NiPdSn4 (#123), +0.75% uniaxial strain along [001]; SevenNet-l3i5 (machine-learned potential); average volume per atom: 22.2 A^3/atom
α-oxygen (O), at 1.5 GPa; HSE06+D3; average volume per atom: 15.6 A^3/atom
C18H12F4 (#2), +1% uniaxial strain along [010]; rVV10 (remark: doubtful: the cell isn't fully relaxed); calculated VBM–CBM gap: 1.38 eV
P2O2Se (I4/mmm); vdW-DF-cx; ΔE_f: -0.42 eV/atom